First-principles data

With PBE0-D3(BJ)//ωB97X-D3(BJ), we obtain for the gas-phase dissociation Ir(O2CH)3 → Ir(O2CH)2 + O2CH (remark: not checked against measurements) a bond strength (BDE, 0 K) of 3.27 eV.
With optB88-vdW//rev-vdW-DF2, we obtain for the reaction AlCl3F* → AlCl2F* + Cl* on Al-terminated RuAl(100) (remark: this method puts whole depositions too far uphill) a reaction energy relative to isolated adsorbed species, without coadsorbate interactions of 0.02 eV.
With RPBE//r²SCAN+rVV10, we obtain for the reaction Al* + 3 F* + CO(g) → Al vacancy + AlF3(CO)(g) at a top Al atom (originally bonded to 2 O and 2 F) on amorphous Al2O3 film surface carrying 7.2 fluorine atoms per nm² (surface unit cell of 1.11 nm²) (remark: not checked against measurements; one patch of a glass that a learned potential made; the surface is metastable, as it has a lower form) an overall reaction energy per removed atom of 1.24 eV.
Calculations on B-doped layered hexagonal Al0.67Sc0.33N (8.33% of cation sites, layers held flat) (lattice-matched in plane to wurtzite (0001), biaxially strained by +3%, one SQS supercell (Al28Sc16B4N48)) with HSE06 on r²SCAN+rVV10 geometries (remark: not checked against measurements) yield a highest occupied eigenvalue with the wurtzite film's set to zero (anion alignment) of 0.52 eV and a CBM relative to the wurtzite film's CBM (anion-aligned) of 0.04 eV.